Calculated properties

Within r²SCAN+rVV10, the (101) boundary between two Pca21 HfO$_2$ domains whose polarizations differ by 90° and meet head to tail (a twin that exchanges a and c, by the operation (c,-b,a)) is found to have a mean bond length of Hf (inside a domain) of 2.143 Å, a mean bond length of Hf (at the wall) of 2.149 Å and a mean bond length of Hf (at the moving wall's transition state) of 2.150 Å.
Within r²SCAN+rVV10, the 180° polarization domain wall on the (010) plane of orthorhombic Hf$_{0.5}$Zr$_{0.5}$O$_2$ (space group No. 29, Pca2_1) (with the tetragonal pattern kept and the polar layers shifted by half a cell, cations ordered in planes that alternate along c, at +1% biaxial strain across the polar axis) is found to have a mean bond length of Hf (inside a domain) of 2.154 Å, a mean bond length of Zr (inside a domain) of 2.169 Å, a mean bond length of Hf (at the wall) of 2.191 Å, a mean bond length of Zr (at the wall) of 2.205 Å, a mean bond length of Hf (at the moving wall's transition state) of 2.139 Å and a mean bond length of Zr (at the moving wall's transition state) of 2.156 Å.